First-principles data

With r²SCAN, we obtain for the phosphorus–phosphorus complex (P_{N}–P_{N}) in wurtzite GaN (charge +2, Cs symmetry, local vibrational mode: the 3rd highest of 4, in a phonon gap) a share of the mode's kinetic energy (on the defect's P) of 0.38, a share of the mode's kinetic energy (on a P 2.33 Å from the defect's P) of 0.37, a share of the mode's kinetic energy (on a Ga 2.25 Å from the defect's P) of 0.06, a share of the mode's kinetic energy (on a nearby Ga) of 0.06, a share of the mode's kinetic energy (on a Ga 2.26 Å from the defect's P) of 0.05 and an angle of the motion from the c axis (for the defect's P) of 36 degrees.
Calculations on the oxygen–carbon complex (O_{C}–C_{Si}) in 4H-CSi (4H polytype, charge +1, Cs symmetry, local vibrational mode: the highest of 3, mostly of atoms other than the defect's C and O, in a phonon gap) with r²SCAN yield a share of the mode's kinetic energy (on a C 1.58 Å from the defect's C, the higher in share of 2 such) of 0.45, a share of the mode's kinetic energy (on a nearby C, the higher in share of 2 such) of 0.08, a share of the mode's kinetic energy (on a nearby Si) of 0.08, a share of the mode's kinetic energy (on a nearby C, the lower in share of 2 such) of 0.03, a share of the mode's kinetic energy (on the defect's C) of 0.03 and a share of the mode's kinetic energy (on a C 1.57 Å from the defect's C) of 0.03.